Simulation summary

rev-vdW-DF2 run on CH₃CH(CH)NC(CH₃)NCH(CH₃)CH₃(ads) on Co(0001) finished: minimum bond length from adsorbed-species carbon to surface cobalt = 1.93 Å, minimum bond length from adsorbed-species nitrogen to surface cobalt = 1.92 Å, maximum C-C bond length within the adsorbate = 1.54 Å, max. C-N bond length (adsorbate) = 1.50 Å
rev-vdW-DF2 run on CCCC on the Co/Si-terminated (100) surface of CoSi finished: minimum bond length from adsorbed-species carbon to surface cobalt = 1.89 Å, minimum bond length from adsorbed-species carbon to surface silicon = 1.84 Å, maximum C-C bond length within the adsorbate = 1.33 Å
rev-vdW-DF2 run on adsorbed cyclic C(CHCH₂)CHCHCHCH on the CoAl(110) surface exposing both Al and Co finished: minimum bond length from adsorbed-species carbon to surface cobalt = 2.08 Å, minimum bond length from adsorbed-species carbon to surface aluminum = 2.24 Å, maximum C-C bond length within the adsorbate = 1.50 Å
rev-vdW-DF2 run on atomic C adsorbed on Si-terminated CoSi2(111) (remark: the surface itself rearranges) finished: minimum bond length from adsorbed-species carbon to surface cobalt = 1.80 Å, minimum bond length from adsorbed-species carbon to surface silicon = 1.82 Å